formula  space group  case  method  remark  E$_{form}$ [eV]
Al$_2$SbZr$_5$  Fmmm  neutral vacancy on the Al sublattice (VAl), 32-atom cell, from the pure elements  PET-OMat-S (machine-learned potential)  -  2.46
Mo$_2$N$_4$NbTi  P$\bar{6}$m2  neutral Nb antisite on the Mo site (NbMo), 32-atom cell, from the pure elements  DFT (r2SCAN)  doubtful: it includes the strain energy of another functional's geometry  -1.25
AgIn$_3$Rh$_2$Y$_3$  P31m  neutral Rh antisite on the Y site (RhY), 27-atom cell, from the pure elements  SevenNet-0 (machine-learned potential)  -  1.98
HfRhRuZr  F$\bar{4}$3m  neutral Hf antisite on the Zr site (HfZr), 32-atom cell, from the pure elements  DFT (r2SCAN)  -  -0.21
Nb4B2SnS  P-6m2  neutral S vacancy, 32-atom cell, from the pure elements  hybrid DFT (HSE06)  doubtful: it includes the strain energy of another functional's geometry  3.93
Ag$_2$Se$_3$Sn  Fdd2  neutral vacancy on the Ag sublattice (VAg) (site 3 of 3), 24-atom cell, from the pure elements  vdW-DF3-opt2  doubtful: it includes the strain energy of another functional's geometry  0.34
Ir$_4$Sb$_3$SnSr$_2$  P$\bar{4}$m2  neutral Sb antisite on the Ir site (SbIr) (site 3 of 3), 30-atom cell, from the pure elements  DFT (PBEsol)  -  1.52
GaNV$_3$  Cmcm  neutral vacancy on the vanadium sublattice (v$_\text{V}$) (site 1 of 2), 30-atom cell, from the pure elements  DFT (r2SCAN)  -  2.17